Simulation summary

AuIn$_3$Ni$_4$ (P4/mmm) by HSE06 (remark: doubtful: it includes the strain energy of another functional's geometry) -> formation energy -0.2 eV per atom
GeSb2Te4 (R3m), +0.75% shear strain between [1-100] and [0001] by optB86b-vdW -> energy relative to the unstrained cell 0.073 meV/atom, shear stress 0.107 GPa
zinc-blende BP (F-43m), +1% uniaxial strain along [110] by CHGNet 0.3.0 (machine-learned potential) -> energy relative to the unstrained cell 0.343 meV/atom, uniaxial stress, positive in tension 0.974 GPa
CdGaSbTe (R3m) by HSE06 -> volume 32 Å³ per atom